Calculated properties

r2SCAN+rVV10 run on Ag16Sn7TcTe8S16 [Fmm2], (010) facet finished: surface formation energy = 0.39 J/m2
r2SCAN run on ErMnSi [Pnma], (101) surface finished: surface formation energy = 1.41 J/m2
r2SCAN run on La7Ta8SbO8N16 [P1], (2-10) facet finished: surface formation energy = 1.46 J/m2
r2SCAN run on Ho3GaO6 (holmium gallium oxide) [Cmc2_1], (221) facet (remark: may be polar) finished: surface formation energy = 1.32 J/m2
r2SCAN run on La2CuO4 [Cmce], (110) surface finished: surface formation energy = 1.04 J/m2
r2SCAN run on La-Y-Au compound LaY15Au16 [Fm-3m], (331) facet finished: surface formation energy = 1.12 J/m2
r2SCAN run on CoIn8(PF6)7F6 [P-1], (1-10) surface (remark: perhaps lowered by a distortion) finished: surface formation energy = 0.12 J/m2
r2SCAN run on Lu3Co2Si3 (lutetium cobalt silicide) [Cmcm], (010) facet finished: surface formation energy = 1.31 J/m2